formula	system	theory	remark	core-level N 1s binding energy (from the vacuum level of the adsorbate-free surface, calibrated to one measured line) [eV]	core-level N 1s binding-energy shift (relative to the substrate's own line) [eV]	initial-state part of the N 1s shift (relative to the substrate's own line) [eV]	final-state (screening) part of the N 1s shift (relative to the substrate's own line) [eV]
β-Si3N4 (0001) with surface densities of 6.0 nm⁻² for NH2 and 6.0 nm⁻² for NH	N atom (in a molecule with no bond to the surface; bonded to 2 C and W; one of 2 alike) of intact adsorbed W(NtBu)2(NMe2)2, coverage = 0.67/nm2	r2SCAN ΔSCF on r2SCAN+rVV10 geometries	its lab check passed, but had no case like this	402.60	2.18	2.04	0.14